DFT results

r2SCAN+rVV10 run on a-Al2O3 with 7.2 F atoms/nm², etch step *AlF2 + *O + HF(g) + H2O(g) → *AlF2-F + *O-H + H2O(g), where F is shared with Al (HF splitting its H-F bond over AlF2 and O, with H2O as the proton's relay), at a site with one Al that starts bonded to F at 1.65, F at 1.72, O at 1.79 and O at 1.82 Å, 1.11 nm² cell (remark: one patch of a glass that a learned potential made; one site of one small amorphous model; other bonds change too; the surface is metastable, as it has a lower form) finished: length of the new Al-F bond in the product = 1.76 Å, length of the new O-H bond in the product = 0.98 Å